Simulation summary

Compound & Space group & Case & Method & Remark & Result \\
\hline
Cs2CoO3 & Cmce & (021) surface plane, outermost layer Cs, subsurface O (out of CoO), Cs, O, Co (out of CoO), O and 2 O, from the bulk band edges & r²SCAN+U & - & ionisation energy 3.45 eV \\
BiSb3Te6 & R-3m & vanadium replacing Sb & r²SCAN+rVV10 with HSE06 band edges & - & (0/1-) defect level above the top of the valence band 0.01 eV; (0/1-) defect level below the bottom of the conduction band 0.52 eV \\
LaCuOSe & P4/nmm & O vacancy & DD-RSH-CAM & further charges may be stable & (2+/1+) defect level above the top of the valence band 1.16 eV; (2+/1+) defect level below the bottom of the conduction band 2.13 eV; (1+/0) defect level above the top of the valence band 2.19 eV; (1+/0) defect level below the bottom of the conduction band 1.10 eV \\
Ba3Mn2PtO9 & R-3m & (10-11) surface, ending in BaO over Ba, from the bulk band edges & r²SCAN+U & - & electron affinity 1.74 eV \\
NaCdAs & Pnma & Na-on-Cd antisite, growth conditions giving the lowest defect formation energy & r²SCAN with HSE06 band edges & - & defect formation energy at mid-gap 0.12 eV \\
enargite-type copper(I) tetrathiophosphate & - & vanadium replacing Cu, Wyck. 2a, frac. coords. 0 0.15 0, most defect-favoring growth limit & r²SCAN with HSE06 band edges & - & formation energy (charge +2, Fermi level at VBM) 0.97 eV; formation energy (charge +1, Fermi level at VBM) 1.37 eV; formation energy (charge 0, Fermi level at VBM) 2.82 eV; formation energy (charge -1, Fermi level at VBM) 4.33 eV; formation energy (charge -2, Fermi level at VBM) 6.51 eV; formation energy (charge -3, Fermi level at VBM) 8.87 eV \\
titanium(IV) oxide (TiO2) & I4_1/amd & Ge(i) migration, anatase, q = +4 & DFT (r2SCAN) & - & three-dimensional migration energy 1.33 eV \\
cuprite-type disilver oxide & - & Li interstitial, at the chemical potentials of the host's decomposition phases & r²SCAN with HSE06 band edges & - & defect formation energy at mid-gap 1.46 eV \\
iron(III) selenite (Fe2(SeO3)3) & P6_3/m & (11-22) surface plane, outermost layer O (out of SeO), subsurface 2 O (out of 3 O), SeO, 2 Fe (out of Fe2SeO), SeO (out of Fe2SeO), O (out of 3 O), Se (out of SeO) and O, from the bulk band edges & hybrid DFT (HSE06) & - & ionisation energy 7.60 eV \\
MnRuRhSb & F-43m & neutral Rh vacancy, under rhodium-rich conditions & DFT (r2SCAN) & - & ΔEf without atomic relaxation 1.13 eV; change in total magnetic moment -2.9 μB \\
KAgO & I4/mmm & Cd on Ag's site & hybrid DFT (HSE06) & - & (1+/0) defect level above the top of the valence band 2.08 eV; (1+/0) defect level below the bottom of the conduction band 0.86 eV; (0/1-) defect level above the top of the valence band 2.82 eV; (0/1-) defect level below the bottom of the conduction band 0.12 eV \\
LuBiO3 & Pnma & (001) surface plane, outermost layer 2 O, subsurface O, from the bulk band edges & hybrid DFT (HSE06) & - & ionisation energy 5.42 eV \\